First-principles data

With DFT (r2SCAN), we obtain for polar orthorhombic (Pca21) Hf0.5Zr0.5O2 with Sm on 18.8% of the cation sites and compensating vacancies on 4.69% of the O sites (σ = 0, single SQS configuration, Hf13Zr13Sm6O61) (remark: not checked against measurements; the polar phase is strongly distorted; a more distorted form of the stress-free polar phase is lower) an isotropic aggregate bulk modulus, (K_V + K_R)/2 of 191 GPa and a shear modulus G (VRH) of 80 GPa. Calculations on the reaction Si-O + H2O → Si-OH + H-O of one molecule with one Si-O bond in PSG with a 1:8 P:Si atomic ratio (modeled as Si32P4O74) (mean from a sample of 3 typical bonds) with r2SCAN+rVV10 (remark: barely checked against measurements; the glass is a bond-switching model; probably about 0.2 eV too low, to judge by coupled cluster on molecules) yield a reaction barrier measured from the molecule's most stable state beside the bond of 1.78 eV. Calculations on the protonolysis reaction SiH3N(CH3)2(g) + HCl(g) → SiH3Cl(g) + HN(CH3)2(g) with ωB97X-D3(BJ) yield a S(TS) − S(separated reactants) at 298 K and 1 bar on the singlet spin surface of -156.1 J/(mol K) and a zero-point vibrational energy contribution to the enthalpy of activation from separated reactants along the singlet path of 14.1 kJ/mol. Calculations on gaseous SiMe3(nBu) (name: butyltrimethylsilane) with B2GP-PLYP-D3(BJ)//ωB97X-D3(BJ) (remark: not checked against measurements) yield a vertical ionisation energy (VIE) of 9.67 eV and an adiabatic ionization energy (AIE) of 8.68 eV.